Within a mean-field microkinetic model on RPBE//rev-vdW-DF2 (worse than guessing on published processes), the thermal ALD cycle Mo(CH2CHCH2)4 / purge / HCOOH / purge for Mo on Mo(110) (doses: 10 Pa for 2 s then 100 Pa for 10 s, with 5 s purges) (remark: this model missed its lab check; the precursor already loosens a ligand as it lands; the model has no sink for the precursor's carbon, so any that stays limits growth; saturation is unsure, as dense layers rebuild the surface; self-limited growth) is found to have a net GPC (Mo, 400 °C) of 0.93 atoms/nm².